Computed values

Calculations on V_O-Zn_Sn in rutile SnO2 (in its lowest form at each charge) with HSE06 hybrid DFT (remark: not checked against measurements) yield a lowest eigenvalue of the elastic dipole tensor in charge state +2, with the Fermi level at the VBM (positive for lattice expansion) of -7.4 eV, a middle of the three eigenvalues of the elastic dipole P, charge state q = +2, Fermi level pinned at the VBM, P > 0 for expansion of 10.3 eV and a highest principal component of the elastic dipole tensor, P_max (charge state +2, Fermi level at the valence band maximum, positive for expansion of the host) of 11.2 eV.

Calculations on the reaction ZrCl2* + H* → ZrCl* + HCl* on Al-terminated D023-ZrAl3(110) with r2SCAN+rVV10//rev-vdW-DF2 (remark: the same calculation in rev-vdW-DF2 missed its lab check; a lower minimum lies just before the saddle) yield an ETS − EIS, with the reactants adsorbed separately as the initial state of 2.09 eV.

Calculations on V_W-V_Si divacancy in WSi2 in I4/mmm, tetragonal with r2SCAN meta-GGA (remark: not checked against measurements; a lower path may exist; uses lower magnetic states in which it wasn't relaxed) yield an activation volume of migration in the basal plane of 0.3 Å^3, a harmonic TST attempt frequency (Vineyard) for basal-plane hops of 960 THz and an absolute value of the imaginary vibrational frequency at the transition state for diffusion within the basal plane of 3.8 THz.

Calculations on the band of the Sn-H stretch of SnH bonded to three Si (one mode per cell) at the reacting site after the step AsH3(g) → AsH2* + H* (at the two atoms of one dimer (bare Si and bare Sn)) on bare Si(001)-2×1 (2.4 nm² cell) with DFT (PBEsol) (remark: the product may have lower forms) yield a wave number (harmonic) of 1821 cm^-1.

With r2SCAN meta-GGA, we obtain for Ge on Si's site next to Ge on Si's site in β-Si3N4 in P63/m (charge -2, atom: Ge with 4 N at 1.78 to 1.88 Å, part of the defect) a Ge Bader charge q (ground state) of 2.19 e.

With r2SCAN meta-GGA, we obtain for Mo at the coincidence-site interface joining Ru(0001) to TiN(001) (one solute atom per 1.01 nm², matched at 16:11 surface cells, rotated by 4.3°, TiN strained by 3.1% and -0.2%) (remark: not checked against measurements; an idealized interface, with no sites tried inside the TiN) a solute segregation energy to the lowest-energy site from a substitutional site in bulk Ru (negative if bound) of -0.33 eV.

With PBEsol on HSE06 geometries, we obtain for an O vacancy (charge +2; 0.2 Å into the amorphous InGa3Zn2O8 from the interface; nearest its centre are O at 1.9 Å, O at 2.2 Å and Al at 2.2 Å) in a stack of all-amorphous Al2O3-on-InGa3Zn2O8 stack (remark: atoms' shifts narrowly missed their lab check; one small model of the interface; includes a wider rearrangement of the stack) an initial-state O 1s BE shift due to the defect for the atom with the higher of 2 distinct values 3.2 Å from its center of 0.66 eV, a defect-induced O 1s core-level binding energy shift (initial-state approximation, single atom at 3.3 Å from the defect centre, lower-valued of 2 groups there) of 0.25 eV, an initial-state O 1s BE shift due to the defect for the atom with the higher of 2 distinct values 3.3 Å from its center of 0.79 eV, an initial-state Ga 2p binding energy shift due to the defect, for a single atom 3.3 Å from the defect centre of 0.10 eV and an initial-state Zn 2p binding energy shift due to the defect, for a single atom 3.6 Å from the defect centre of 0.52 eV.

With transition-state theory on ωB97M-V//r2SCAN+rVV10, we obtain for the reaction H2Se(g) → SeH* + H* (dissociative adsorption; SeH goes to the In atom and H to the P atom) at two bonded surface atoms (bare In and bare P) on clean InP (110) (1.47 nm² cell) (remark: r2SCAN+rVV10 missed its lab check on barriers) a lg(r/s⁻¹) per free surface site, gas → TS, 1 Torr, 400 °C of 1.7, a lg(r/s⁻¹) per free surface site, gas → TS, 1 Torr, 550 °C of 1.9, a lg(r/s⁻¹) per free surface site, gas → TS, 1 Torr, 700 °C of 2.0, a log10 k_ads→TS (k in s⁻¹) at 400 °C of 7.0, a log10 k_ads→TS (k in s⁻¹) at 550 °C of 8.2 and a log10 k_ads→TS (k in s⁻¹) at 700 °C of 8.9.

Calculations on a Zn atom (bonded to 4 O; 3.41 Å from the defect) at interstitial H (charge -1; as H on metal; nearest metals Zn at 1.6 Å, Zn at 1.8 Å, Zn at 2.7 Å, Zn at 3.0 Å and Ga at 3.1 Å) in amorphous In-Ga-Zn-O (In:Ga:Zn = 1:1:4) with r2SCAN meta-GGA (remark: such values missed their lab check; a learned potential made the glass; usually not the lowest form at this charge) yield a QCC C_Q for Zn-67 of -22.1 MHz and an electric field gradient asymmetry parameter of 0.80.

Calculations on the gas-phase silylation Rh(MeCp)(chd) + SiH4 → Rh(SiH3)(chd) + MeCpH (MeCpH: 1-methylcyclopentadiene, chd: 1,3-cyclohexadiene) with ωB97X-D3(BJ) yield a Rh-Si bond length in the first product (bond formed by the reaction) of 2.30 angstrom, a Mayer bond order of the new Rh-Si bond in the first product of 0.99, a first product's Hirshfeld charge on rhodium of 0.22 e, an interatomic distance R(H-C) of the newly created bond in the second product of 1.11 angstrom and a H-C Mayer BO (bond formed, product 2) of 0.92.

Calculations on Mg on B's site next to interstitial H in BN in F-43m (in its lowest form at each charge) with r2SCAN meta-GGA (remark: not checked against measurements) yield a ΔV_rel (q = -2, EF = EV) of 15.1 Å^3, a charge-state -2 relaxation volume, Fermi level pinned to the conduction band edge of 14.0 Å^3, a lower bound over defect orientations of the formation energy change per unit tensile biaxial strain in the (001) plane, charge -2, Fermi level at VBM of -590 meV/%, a max. slope of formation energy vs. (001) biaxial tensile strain across orientational variants of the defect, q = -2, EF = VBM of -557 meV/%, a strain derivative of the defect formation energy for uniaxial stress along [110] (tensile strain positive), charge state -2, EF at the VBM, minimum over defect orientations of -315 meV/% and a maximum strain derivative of the defect formation energy over orientations, uniaxial tension along [110], charge state -2, Fermi level at the VBM of -276 meV/%.

Calculations on a Zn atom (bonded to 5 O; 3.78 Å from the defect) at an O vacancy (charge +2; the missing O was bonded to 2 In and 1 Zn; nearest metals Zn at 2.3 Å, In at 2.3 Å, In at 2.5 Å, Zn at 3.0 Å and Zn at 3.1 Å) in amorphous In-Zn oxide (In:Zn = 5:1) with LAK on r2SCAN geometries (remark: such values missed their lab check; a learned potential made the glass) yield a QCC C_Q for Zn-67 of 20.7 MHz.

With PBEsol on HSE06 geometries, we obtain for V_C-Al_C in C in Fd-3m, cubic (charge 0, spin 1/2, about Cs symmetry, nucleus: C with 3 C at 1.50 to 1.52 Å and 1 Al at 2.02 Å, 3.0 Å from the atom with the most spin, mean of 2 alike) a ¹³C Fermi contact term a of 13.1 MHz, a dipolar part of the ¹³C hyperfine interaction, (A∥ − A_iso)/2 of 5.14 MHz and a local spin population from Voronoi analysis of 0.042 electrons.

Calculations on an O atom (bonded to 2 Si at 1.64 to 1.65 Å with an angle of 153°; 3.9 Å from the defect's centre; 0.3 Å into the Si from the interface) at a Si dangling bond (backed by three Si, a model of the Pb1 centre) with added S (charge 0; spin moment 1 μB; 0.3 Å into the Si from the interface) in a stack of SiO2 on (001) silicon with HSE06 ΔSCF (remark: atoms' shifts narrowly missed their lab check; one small model of the interface; the mean of any spin-split line; includes this model's interface dipole) yield an O 1s chemical shift from the average binding energy in the bulk-like region of the amorphous SiO2 in the absence of the defect of -1.38 eV.

With r2SCAN meta-GGA, we obtain for an In atom (bonded to 5 O; 2.63 Å from the defect) at interstitial H (charge -1; as a hydroxyl; nearest metals Zn at 2.3 Å, In at 2.6 Å, In at 2.6 Å, Zn at 2.9 Å and In at 3.0 Å) in amorphous In-Ga-Zn-O (In:Ga:Zn = 4:1:1) (remark: not checked against measurements; a learned potential made the glass; it may ionize in a larger cell; metals trap two of the electrons, and in HSE06 such forms are almost never as stable as charge +1; without the cell's charged background, about 0.2 eV higher per unit of positive charge; with the core hole its sign may differ) an In 1s binding energy shift in the initial-state approximation, relative to the In mean in the pristine film of 0.06 eV and an initial-state ΔBE(In 1s) vs. the same atom without the defect of 0.20 eV.

Calculations on the aqueous scission of the silicon–nitrogen bond in Si(OH)3-NHBH2 (a molecular model for SiBN) by HF in the presence of H3O⁺ (3 further explicit waters, etchant at 1 mol/L, its parts already together, associative path) with PBE0-D3(BJ)/SMD//B3LYP-D4 (remark: this method missed its lab check) yield a ΔGRC relative to isolated reactants (T = 25 °C) of 16.5 kJ/mol.